## La2AlO2 (I4/mmm, no. 139)
LDA results
E_f: -2.43 eV per atom

## Hg4SSe3 (C2/m)
MACE-MPA-0 (machine-learned potential) results
E_f: -0.04 eV per atom